DFT results

[r2SCAN meta-GGA] silica sodalite (SiO2) [Im-3m]: formation energy = -3.00 eV/atom [observed: SiO2 (alpha, P3121): formation enthalpy = -910.94 kJ/mol (298 K)]
[r2SCAN+U] Cu2NiO4 [C2/c, no. 15]: volume = 9.7 Å³/atom
[r2SCAN+D4] Au3SeBr [R3m, no. 160]: volume = 26.8 Å³/atom
[HSE06 hybrid DFT] Cs2KCd3P3 [P-62m, no. 189]: theoretical least direct gap = 0.96 eV
[r2SCAN meta-GGA] Zr6CuSn [Fm-3m, no. 225]: density = 7.18 g/cm³, energy above competing phases = 52 meV/atom, cohesive energy = 5.37 eV/atom, states at Fermi level = 0.70 per eV per atom
[DFT (PBE)] LuBO3 [Pnma, no. 62]: formation energy = -2.96 eV/atom
[DFT (PBE)] HoAu4 [P21/m]: shear modulus = 24 GPa, Young's modulus = 68 GPa
[DFT (PBE)] V2MnBC2 [Cmcm], no spin: shear modulus = 187 GPa, Young's modulus = 464 GPa
[r2SCANh] LiBeB3N4 [P-6m2, no. 187]: formation energy = -1.23 eV/atom
[HSE06 hybrid DFT] Sr2Lu6O11 [Fdd2, no. 43]: theoretical least direct gap = 4.95 eV, density = 8.83 g/cm³, energy above competing phases = 64 meV/atom
[r2SCAN+U] MnSiO3 clinopyroxene: theoretical band gap = 3.26 eV
[DFT-LDA] PdSnF8 [Imm2, no. 44], compare: mixture: volume in LDA = 12.04 Å³ per atom, formation energy in LDA = -1.940 eV per atom